DFT results

in-plane diffusion of P in the Σ = 7 (321)[1̄11] symmetric tilt grain boundary of Ir (fcc) by DFT (PBEsol) (remark: the same calculation in r2SCAN missed its lab check) -> energy of substitutional P relative to the lowest-energy P configuration there 0.00 eV, energy difference between the substitutional P–vacancy pair on Ir sites and the most stable state of P there 1.06 eV, relative stability of the P interstitial/interstitialcy (energy above the lowest-energy P state there) 0.05 eV
P diffusion along the coincidence interface of Cu(111) with Si-terminated 3C-SiC(111), matched at 13:9 surface cells, rotated by 13.9°, SiC strained by -1.4% and -1.4% by RPBE (remark: the same calculation in r2SCAN missed its lab check; an idealized interface) -> energy of substitutional P relative to the lowest-energy P configuration there 0.00 eV, energy difference between the substitutional P–vacancy pair on Cu sites and the most stable state of P there 0.77 eV, relative stability of the P interstitial/interstitialcy (energy above the lowest-energy P state there) 1.67 eV